Li2O (space group Fm-3m), (110) surface, 11.3 Å film
functional: vdW-DF3-opt1
remark: doubtful: it includes the strain energy of another functional's geometry
surface energy γ: 1.15 J/m^2

Mg4Zn4Te3Se5 (space group P1, #1)
functional: DFT (LDA)
remark: doubtful: it includes the strain energy of another functional's geometry
mixing energy relative to MgZnTe2 and MgZnSe2 in the Pm structure: 14.21 meV per atom

Y2Pt6Si (space group C2/m), (100) surface, 9.3 Å film
functional: DFT (r2SCAN)
nearest-neighbor distance averaged over all atoms: 2.519 Å
distance between the top and bottom atomic planes of the slab: 7.338 Å
shortest nearest-neighbor distance: 2.373 Å

Pd-Cu-Sn compound PdCuSn (space group I4/mmm, #139), (001)-oriented surface, t_film = 20.3 Å
functional: HSEsol
E_vac − EF: 4.59 eV

calcium ruthenium aluminum oxide Ca2RuAlO6 (space group Fm-3m, #225)
functional: hybrid DFT (HSE06)
remark: not the ground state
calculated density: 4.683 g/cm³
nearest-neighbor distance averaged over all atoms: 2.034 Å
lattice parameter along the a axis: 7.557 Å
mean nearest-neighbour (NN) distance of calcium for a coordination number of 12: 2.672 Å

cesium magnesium thallium chloride CsMgTlCl6 (space group P312, #149), selenium incorporated on the chlorine sublattice (Se_Cl), substituted fraction x = 1/18
functional: DFT (PBEsol)
total magnetic moment per cell: 1 μ_B
maximum local spin moment: 0.637 μ_B

Sc2SnO2 (space group I4/mmm)
functional: DFT (PBEsol)
lattice parameter along the a axis: 3.561 Å
cell length c: 13.11 Å
calculated density: 4.806 g/cm³
nearest-neighbor distance averaged over all atoms: 2.316 Å
shortest nearest-neighbor distance: 2.047 Å

Ba-Mg-Ga compound BaMg5Ga2 (space group Immm, #71), (100)-oriented surface, t_film = 11.2 Å
functional: DFT (PBEsol)
E_vac − EF: 3.37 eV

scandium indium selenide Sc3In2Se6 (space group C2/m, #12)
functional: DFT (PBEsol)
average volume per atom: 24.7 Å³/atom

Au-Al compound AuAl (space group P4/nmm, #129), (001)-oriented surface, t_film = 21.0 Å
functional: r2SCAN+D4
electronic DOS in a window of about ±0.2 eV centered on the Fermi energy: 0.242 states/eV per atom

tantalum tungsten molybdenum selenide TaW2MoSe8 (space group Cm, #8), tellurium incorporated on the selenium sublattice (Te_Se) (site 8 of 8), 3.12% Te doping
functional: r2SCAN+D3(BJ)-ATM
electronic DOS in a window of about ±0.4 eV centered on the Fermi energy: 0.231 states/eV per atom

YMn2GeSi, thin film exposing the (100) face, ca. 8 Å thick, outermost manganese exchanged for rhenium
functional: AM05
electronic DOS in a window of about ±0.2 eV centered on the Fermi energy: 0.820 states/eV per atom

V5PtC2 (space group Immm)
functional: DFT (r2SCAN)
electronic DOS in a window of about ±0.4 eV centered on the Fermi energy: 0.836 states/eV per atom
Hill-averaged shear modulus GH: 65.33 GPa
Young's modulus (Voigt–Reuss–Hill average): 180.6 GPa
Poisson's ratio (Hill): 0.382
speed of sound (longitudinal, polycrystalline): 6.299 km/s
isotropic aggregate VS: 2.755 km/s

Ru-Co-Ag compound Ru6CoAg (space group P4/mmm, #123), cadmium incorporated on the silver sublattice (Cd_Ag), substituted fraction x = 1/4
functional: DFT (r2SCAN)
lattice parameter along the a axis: 3.779 Å
cell length c: 7.597 Å
mean distance between the dopant and its 12 nearest neighbours: 2.751 Å
ΔV/V (per-atom volumes): 0.511 %

Ba-Pd-In compound BaPdIn (space group C2/m, #12), (010)-oriented surface, t_film = 4.7 Å
functional: DFT (r2SCAN)
E_vac − EF: 3.03 eV

nickel oxide (NiO) (space group I4/mmm, #139)
functional: LAK
net magnetic moment μ: 1.00 μB/atom